Simulation summary

Calculations on an O atom (neighbours Ga at 1.89 Å (which has 3 O), Ga at 1.98 Å (5 O), Ga at 2.06 Å (5 O); 3.02 Å from the defect) at an O vacancy (charge 0; the missing O was bonded to 3 Ga and 1 Zn; nearest metals Ga at 1.4 Å, Ga at 1.8 Å, Zn at 2.6 Å, Ga at 2.8 Å and Ga at 3.5 Å) in Ga-Zn-O in the amorphous phase (Ga:Zn at. ratio 5:1) with r2SCAN ΔSCF (remark: not checked against measurements; a learned potential made the glass; includes a lasting rearrangement of the glass) yield an O 1s core-level shift (CLS) from the mean O binding energy in the pristine film of -1.18 eV. Calculations on a Ga atom (bonded to 3 O at 1.88 to 2.06 Å and 1 Zn at 2.38 Å; 1.7 Å from the defect's centre; 2.2 Å into the amorphous InGaZn4O7 from the interface) at an O vacancy (charge 0; 1.0 Å into the amorphous InGaZn4O7 from the interface) in a stack of amorphous Al2O3 film on amorphous InGaZn4O7 with HSE06 ΔSCF (remark: atoms' shifts narrowly missed their lab check; one small model of the interface; includes a wider rearrangement of the stack; atoms move off their sites) yield a ΔBE(Ga 2p) vs. the interior mean of defect-free amorphous InGaZn4O7 of -0.49 eV. With binary-encounter-Bethe (BEB) theory on G0W0 levels//ωB97X-D3(BJ), we obtain for gaseous BMe2F (name: fluorodimethylborane) (remark: not checked against measurements) a Maxwellian-averaged ionization rate coefficient at an electron temperature of 2 eV of 7.5e-17 m³/s, a Maxwellian-averaged ionization rate coefficient at an electron temperature of 3 eV of 9.1e-16 m³/s, a Maxwellian-averaged ionization rate coefficient at an electron temperature of 5 eV of 8e-15 m³/s and a Maxwellian-averaged ionization rate coefficient at an electron temperature of 10 eV of 5.1e-14 m³/s. With r²SCAN, we obtain for an O atom (neighbours Ga at 1.90 Å (which has 4 O), Ga at 1.94 Å (4 O), Ga at 1.98 Å (5 O); 1.47 Å from the defect) at an O vacancy (charge +2; the missing O was bonded to 4 Ga; nearest metals Ga at 2.1 Å, Ga at 2.1 Å, Ga at 2.3 Å, Ga at 2.4 Å and Ga at 3.1 Å) in amorphous-phase Ga2O3 (remark: such values missed their lab check; a learned potential made the glass) a nuclear quadrupole coupling constant C_Q of ¹⁷O of 5.73 MHz and an asymmetry η_Q of the quadrupole coupling tensor of 0.58. Calculations on the etch step *GaCl + HCl(g) → *GaCl-Cl + H (on 1 N), where Cl is shared with Ga and Ga (HCl splitting its H-Cl bond) on (0001) surface of GaN with an Cl : top-Ga ratio of 3 : 4 (one Ga at the site coordinated before the step to N at 1.94, 1.95 and 1.97 Å and Cl at 2.17 Å, 1.05 nm² simulation cell) with HSE06-D3(BJ)//r2SCAN+rVV10 (remark: not checked against measurements; a higher saddle may lie on the way; a lower path may exist; the polar slab has an unscreened field; the saddle covers only a later part of the step; the saddle covers only part of the step) yield an energy barrier for the back reaction of 1.06 eV. Calculations on Zn_i point defect near the interface of a-HfO2 on a-In3GaZn2O8 (3.9 Å into the amorphous HfO2 from interface 2, bonded to 5 O at charge +2, Fermi level at the VBM of amorphous In3GaZn2O8, against hcp Zn) with HISS (remark: one site in one model; a hybrid's energy for a metal is a doubtful reference; not checked against measurements) yield an E_form(q = +2) of -6.63 eV. With GGA-PBEsol, we obtain for an ordered alloy with Zn on 1 of 16 Mo sites in Mo in Im-3m (neutral Mo15Zn cell of symmetry Pm-3m, in tension along [100], other stresses relaxed) a true stress in tension at 1% strain of 3.23 GPa, a true stress in tension at 2.5% strain of 7.74 GPa, a true stress in tension at 5% strain of 14.3 GPa, a true stress in tension at 7.5% strain of 19.6 GPa, a true stress in tension at 10% strain of 23.3 GPa and a true stress in tension at 12.5% strain of 24.3 GPa. Calculations on V_O with added H near the a-Al2O3/a-InGaZnO4 interface (2.0 angstroms inside the Al2O3 (amorphous) from interface 1) with HSE (remark: one site in one model; the defect moves or rebonds away from this site; a lower structure may be missing; the passivant doesn't stay bonded at the defect; includes a wider rearrangement of the stack; its depth differs with its charge; not checked against measurements) yield a H dissociation energy to interstitial H 5.2 Å into a-Al2O3, E_F at the VBM of a-InGaZnO4 of 0.39 eV and an E_B, positive when bound, relative to interstitial H 5.2 Å deep in amorphous Al2O3, E_F = E_CBM of amorphous InGaZnO4 of 0.39 eV. Calculations on the band of the Sn-O stretch of O bonded to Ga, In and Sn (mixed with the In-O stretch of O bonded to Ga, In and Sn; Ga-O stretch of O bonded to Ga, In and Sn; one mode per cell) at the reacting site after the step O-SnMe3* + H2O → O-SnMe2(OH)* + CH4 (earlier: SnMe4 binds at O-H and loses Me as CH4) on amorphous InGaZnO4 surface with 6.9 OH groups per nm² (cell area 1.2 nm²) with GGA-PBEsol (remark: not checked against measurements; one small patch, and a learned potential made the glass; another conformer than in r2SCAN+rVV10; the product may have lower forms; rough, from few k-points) yield an infrared band strength per cell, summed over the two in-plane axes of 320 km/mol. Calculations on Rh_4 on hydroxylated m-HfO2(-111) (2.3 terminal and 2.3 bridging OH groups per nm²) (most stable isomer lying flat on the surface) with r2SCAN+rVV10 (remark: the flat form isn't level) yield a minimum Rh–Rh distance within the cluster of 2.43 Å, a nearest-neighbor distance to a surface O atom of 1.96 Å, a net Bader charge of the cluster of 0.12 e, a net Hirshfeld spin moment of the cluster of 2.0 Bohr magnetons and a cluster–substrate binding energy excluding the relaxation of the detached cluster (positive = bound) of 4.91 eV. Calculations on KTaO3 perovskite ((110) film at 0% biaxial strain, space group Pm-3m, pseudocubic axes a ≤ b) with GGA-PBEsol (remark: the same calculation in PBEsol on the r2SCAN+rVV10 structure missed its lab check) yield an optical dielectric constant along the a axis of 5.47, a b-axis optical permittivity of 5.47 and an ε_∞ along c of 5.47. With HSE, we obtain for Cl on C's site next to vanadium (V, which isn't a vacancy) on Si's site in 4H-SiC in P63mc (4H polytype, charge +1, spin 3/2, on the quasi-cubic site of C and the quasi-cubic site of Si, about Cs symmetry, nucleus: Si with 3 C at 1.83 to 1.84 Å, 1 Cl at 2.55 Å and 2 Si at 2.61 to 2.63 Å, 4.05 Å from the atom with the most spin) (remark: the isotropic part lacks core polarization) a ²⁹Si principal hyperfine coupling constant (smallest in magnitude) of -24.4 MHz, an intermediate-magnitude principal value of the ²⁹Si hyperfine tensor of -24.6 MHz and a largest-magnitude principal value of the ²⁹Si hyperfine tensor of -76.7 MHz.